formula  system  functional  remark  ¹⁷O quadrupolar coupling constant C_Q [MHz]
a-InGaZnO4 model prepared by cooling at 3 K/ps  O atom (bonded to 4 In at 2.11 to 2.20 Å), undefected host, quenched structure no. 4  HSE06 on r²SCAN geometries  such values missed their lab check; a learned potential made the glass  -1.46